Calculated properties

When a cubic perovskite lithium barium fluoride(110) slab (alternative termination) is calculated with DFT-r2SCAN (remark: may be polar), the specific surface energy is 2.85 J m-2.
When a MgRh₂Sn₂(112̄0) slab (P3̄m1) is calculated with DFT-r2SCAN, the specific surface energy is 1.12 J m-2.
When a Zr₂CdO(0001) slab (P6₃/mmc) is calculated with DFT-r2SCAN, the specific surface energy is 1.27 J m-2.
When an YRh₂(101̄0) slab (P6₃/mmc) is calculated with DFT-r2SCAN, the specific surface energy is 1.83 J m-2.
We ran r2SCAN+rVV10 on the (100) surface of TiO2 (Pm-3m) and found that its specific surface energy is 0.93 J m-2. In the lab, TiO2 (rutile, P42/mnm) shows a mean surface energy of 2.2 J/m² (anhydrous surface).
We ran DFT-r2SCAN on a VFeOsAl(110) slab (F4̄3m) (nonmagnetic calculation) and found that its specific surface energy is 3.16 J m-2.
We ran r2SCAN+U+rVV10 on the (110) surface of Cu2Sc2O5 (Pna21) and found that its specific surface energy is 1.40 J m-2.
When a KCuZrSe₃(010) slab (Cmcm) is calculated with DFT-r2SCAN, the specific surface energy is 0.30 J m-2.
We ran DFT-r2SCAN on a DyMg(110) slab (Pm3̄m) and found that its specific surface energy is 1.05 J m-2.
We ran DFT-r2SCAN on a Be₂InSi₂N₅(100) slab (C2) and found that its specific surface energy is 2.46 J m-2.
We ran DFT-r2SCAN on a NaBaHfSbO₆(110) slab (P4₂/mmc) (remark: may be polar) and found that its specific surface energy is 1.28 J m-2.
When the (12-38) surface of Ga13SbAs7P7 (R3) is calculated with DFT-r2SCAN, the specific surface energy is 0.61 J m-2.
When the (001) surface of PbCu16Hg8Si7Te32 (P-42m) is calculated with DFT-r2SCAN, the specific surface energy is 0.40 J m-2.
We ran DFT-r2SCAN on the (111) surface of dibismuth trimolybdenum dodecaoxide (Bi₂Mo₃O₁₂) (Pba2) and found that its specific surface energy is 0.32 J m-2.
We ran DFT-r2SCAN on a Hf₂Sn(103) slab (Pnma) and found that its specific surface energy is 1.68 J m-2.
We ran DFT-r2SCAN on a K₂MgSiO₄(201) slab (Pca2₁) (remark: may be polar) and found that its specific surface energy is 1.16 J m-2.
We ran DFT-r2SCAN on the (110) surface of zirconium diarsenide (ZrAs₂) (Pnnm) and found that its specific surface energy is 0.90 J m-2.
When an InAlN₂(320) slab (Pna2₁) is calculated with r2SCAN+rVV10, the specific surface energy is 2.14 J m-2.
When a Pb₃CdRu₄O₁₄(111) slab (C2) is calculated with DFT-r2SCAN, the specific surface energy is 0.92 J m-2.
We ran DFT-r2SCAN on a Cu₂NiSi(112) slab (I4̄m2) (nonmagnetic calculation) and found that its specific surface energy is 1.43 J m-2.
We ran DFT-r2SCAN on the (10-2) surface of LiAgZn4Al2O8 (P21/c) and found that its specific surface energy is 0.98 J m-2.
When a ZnNb₃₅O₃₆(001) slab (Pmmm) is calculated with DFT-r2SCAN, the specific surface energy is 1.04 J m-2.
We ran DFT-r2SCAN on a NiIr₃(202̄1) slab (P6₃/mmc) and found that its specific surface energy is 2.49 J m-2.
We ran DFT-r2SCAN on a Ti₂WNi(110) slab (Fm3̄m) (nonmagnetic calculation) and found that its specific surface energy is 2.52 J m-2.
When a Ti₅CuAl₃(0001) slab (P6₃/mcm) is calculated with DFT-r2SCAN, the specific surface energy is 2.00 J m-2.
When the (112) surface of Zr2Si3 (Pmma) is calculated with DFT-r2SCAN, the specific surface energy is 1.63 J m-2.
When a CsGaSe₂-mC16(130) slab (C2/c) is calculated with r2SCAN+rVV10, the specific surface energy is 0.25 J m-2.
When a NaSrSbO₄(102) slab (P2₁/c) is calculated with DFT-r2SCAN, the specific surface energy is 0.83 J m-2.
When a LaNi₄Rh(201) slab (Cmmm) is calculated with DFT-r2SCAN, the specific surface energy is 1.82 J m-2.
We ran r2SCAN+rVV10 on a ReTe₃(001) slab (I4mm) (remark: perhaps lowered by a distortion) and found that its specific surface energy is 0.18 J m-2.
When a MnRh₃IrGa₃(100) slab (Fd3̄m) is calculated with DFT-r2SCAN, the specific surface energy is 2.19 J m-2.
When a Hf₃Re₃N(111) slab (Fd3̄m) is calculated with DFT-PBEsol, the specific surface energy is 2.70 J m-2.